First-principles data

1. Mn2BaO8 (#164): r²SCAN+D3(BJ) calculated density 3.460 g cm⁻³, mean NN distance 1.687 Å, cell parameter a 6.434 Å, cell length c 5.023 Å, average Ba-site bond length (6 nearest neighbors) 2.660 Å [experiment: Mn2BaO8 (Fddd): density = 3.77 g/cm³ (single crystal, specific gravity)]
2. Sc4RuCo (P4/mmm), +1.5% biaxial strain in the (001) plane: DFT-LDA D(E) averaged from about 0.2 eV below to about 0.2 eV above EF 0.896 states/eV per atom, largest single-site spin moment (m_max) 0.000 μ_B, DOS spin polarization near EF -4.62 %
3. Bi2Si2O7 (C2/m), -0.5% biaxial strain in the (001) plane: G0W0+BSE n at 589 nm including e–h interaction 2.064
4. MnLi2Cl4 (#82), ++− spin pattern: HSE06 hybrid DFT theoretical electronic band gap 5.96 eV